1. Cl loss from SiH2Cl2* to give SiH2Cl* and Cl* on the Si-terminated (110) facet of Mo3Si already carrying 5.9 I adatoms per nm², 1.35 nm² of surface per periodic cell: r²SCAN+rVV10//rev-vdW-DF2 (remark: the same calculation in rev-vdW-DF2 missed its lab check on clean surfaces' barriers; the saddle has no imaginary mode on a rigid slab; the layer rearranges into a higher form than its reference, and a lower one may exist; DFT didn't follow the whole path) reverse activation energy relative to the separately adsorbed products 0.58 eV
2. amorphous indium gallium zinc oxide with an atomic ratio of In:Ga:Zn = 5:1:6, In atom (neighbours O at 2.06, 2.15, 2.18 and 2.32 Å; H at 1.81 Å; nearest metal Zn at 3.10 Å; 1.81 Å from the defect) at an O vacancy with one H 2.5 Å away (charge -1; as H on metal; the missing O was bonded to 3 In; the metals nearest to the vacant site are In at 1.9 Å, In at 2.2 Å, In at 2.4 Å, In at 2.5 Å and Ga at 3.6 Å): r²SCAN ΔSCF (remark: not checked against measurements; a learned potential made the glass; it may ionize in a larger cell; metals trap two of the electrons, and in HSE06 such forms are almost never as stable as charge +1; includes a lasting rearrangement of the glass; without the cell's charged background, about 0.2 eV higher per unit of positive charge) core-electron binding energy shift ΔCEBE of In 3d from the In mean in the defect-free film 0.24 eV
3. Ti2CN (space group I41/amd), B trapped at a vacancy of C, B next to 6 Ti, including the vacancy's formation, B taken from α-rhombohedral B, removed C referred to the pure element: r²SCAN+rVV10 on rescaled r²SCAN geometries (remark: not checked against measurements) solution energy E_sol excluding zero-point energy 1.03 eV
4. As vacancy near the As-terminated In0.5Ga0.5As(001)/Al2O3 interface, depth 3.8 Å into In0.5Ga0.5As from interface 1 (top As-terminated In0.5Ga0.5As(001)/Al2O3 interface), bonded to 2 Ga and 2 In: TASK (remark: one site in one model; shallow levels aren't counted; the defect moves or rebonds away from this site; includes a wider rearrangement of the stack) equilibrium charge state with E_F = E_VBM of In0.5Ga0.5As 1 e, stable charge state for the Fermi level at the In0.5Ga0.5As conduction band minimum -3 e
5. interstitial H in non-crystalline In-Y oxide of metal ratio In:Y = 5:1, averaged over sites: DD-PBE0 (remark: a learned potential made the glass; not checked against measurements; only 4 of 12 sites gave a value; a larger cell would probably lower r2SCAN's barrier at some sites) lowest saddle-point energy relative to the metal-bound H state for a single hop to a hydroxyl, q = -1 1.06 eV
6. aluminum nitride (AlN), magnesium at the aluminum position paired with magnesium at the aluminum position, charge +1, spin 3/2, about C1 symmetry, nucleus: Al with 4 N at 1.87 to 1.90 Å, 3.75 Å from the atom with the most spin: HSE06 quadrupole coupling constant C_Q(²⁷Al) 4.78 MHz, quadrupolar asymmetry parameter η_Q 0.39, N↑ − N↓ in the atom's Voronoi cell -0.004 electrons, s-projected spin magnetization within the atom's PAW sphere -0.003 electrons, site-projected net spin of p character (PAW sphere) -0.004 electrons, atomic d spin population ρ_d (PAW sphere) 0.004 electrons
7. hydroxylated α-Al2O3(0001) slab carrying 15.3 bridging OH groups per square nanometer of surface, Al atom (bonded to 3 O and Al of the surface) of the adsorbed product of the step O-H* + (O)2AlEt* → (O)3Al* + C2H6 (earlier: AlEt3 monomer binds at O-H and loses Et as C2H6, then the grafted group loses Et as C2H6 to another O-H), coverage = 0.73/nm2: HSE06 ΔSCF on r²SCAN+rVV10 geometries (remark: not checked against measurements; the product may have lower forms) Al 2p3/2 core-level shift relative to Al bonded to 3 C in gas-phase AlEt3 -1.51 eV
8. AlH2(acac) adsorbed on Al/Cu-terminated η2-CuAl(001) (axes b < c < a), acac: acetylacetonate: r²SCAN+rVV10//rev-vdW-DF2 (remark: the same calculation in rev-vdW-DF2 missed its lab check) adsorption energy (negative values indicate binding) -2.90 eV, formation energy taking Al(s), CH4(g), H2O(g) and H2(g) as the reference states 2.02 eV
9. iridium oxide (IrO2) (space group No. 136), germanium diffusion via vacancies, Ir-site substitutional–vacancy pair, vacancy also on the Ir site: RPBE on r²SCAN geometries (remark: not checked against measurements; activation energies built on it missed their lab check) diffusion barrier along [1-10] 4.10 eV, upper-bound activation energy for migration in three dimensions 4.10 eV, highest saddle-point energy for solute jumps, relative to the most stable solute–vacancy pair 2.79 eV
10. Ca-doped tetragonal (P42/nmc) Hf0.5Zr0.5O2 with Ca on 6.25% of cation sites and compensating vacancies on 3.12% of O sites, polar-phase (001) in-plane lattice, ε_∥ = -2%, this phase in its lowest-energy epitaxial orientation, single quasirandom Hf15Zr15Ca2O62 supercell: LDA (remark: the same calculation in r2SCAN+rVV10 missed its lab check; the tetragonal cell is distorted, and is tetragonal only on average) energy relative to the polar orthorhombic Pca2_1 film -34.0 meV per formula unit
11. ferroelectric Pca2_1 ZrO2(001) film sandwiched between Ti-terminated TiN(111) electrodes under short-circuit conditions, 8 cation planes thick, rock-salt TiN strained to fit the film, abrupt single-domain model, polarization counted from cubic fluorite, with 1/2 O removed for each outermost cation at its top interface: PBEsol on r²SCAN+rVV10 geometries (remark: not checked against measurements) energy difference between the two polarisation directions (upward minus downward) 0.03 J/m2
12. reactant complex of the gas-phase oxidative addition RhCp(CO) + H2S → RhHCp(SH)(CO), singlet state: ωB97X-D3(BJ) relative entropy at 298 K and 1 bar (vs. separated reactants) -156.1 J/(mol K), Hirshfeld charge of the first reactant fragment -0.16 e